Simulation summary

Ca4Ag2InGa [R-3m], (11-20) surface, 7.8 Å film; r²SCAN+SOC; N(E) within ~0.2 eV of E_F: 0.705 states/eV per atom
(001) Ag4Al7 surface [C2/m], 13.1 Å film; HSE06; N(E) within ~0.2 eV of E_F: 0.306 states/eV per atom
(110) CoCu3Al4 surface [P4/mmm], 6.2 Å film; WC; N(E) within ~0.2 eV of E_F: 0.359 states/eV per atom; spin polarization near the Fermi level: -14.21 %; maximum spin magnetic moment on a single atom: 0.450 μB
(10-10) Ti6In2O surface [P-3m1], 10.2 Å film; r2SCAN; N(E) within ~0.2 eV of E_F: 1.162 states/eV per atom
(100) CaRh2GeP surface [I4mm], 4.0 Å film; MS0; N(E) within ~0.2 eV of E_F: 0.536 states/eV per atom
NbGa [I41/amd]; r²SCAN+SOC; N(E) within ~0.2 eV of E_F: 0.261 states/eV per atom
W2IrPt [P4/mmm], (110) surface, 3.9 Å film; r2SCAN (remark: doubtful); N(E) within ~0.2 eV of E_F: 0.585 states/eV per atom
(111) Sc6In2N surface [Fm-3m], 10.3 Å film; HISS; N(E) within ~0.2 eV of E_F: 0.637 states/eV per atom
SrY4In5 [P4/mmm]; r²SCAN+SOC; N(E) within ~0.2 eV of E_F: 0.516 states/eV per atom
(110) A15 W surface, 15.1 Å film; rev-vdW-DF2; N(E) within ~0.2 eV of E_F: 0.787 states/eV per atom
(100) Ir2Co surface [C2/m], 4.7 Å film; r2SCAN; N(E) within ~0.2 eV of E_F: 0.965 states/eV per atom; spin polarization near the Fermi level: -20.74 %; maximum spin magnetic moment on a single atom: 2.043 μB
(110) Hf4CuZn3 surface [P4/mmm], 4.6 Å film; BEEF-vdW (remark: doubtful); N(E) within ~0.2 eV of E_F: 0.991 states/eV per atom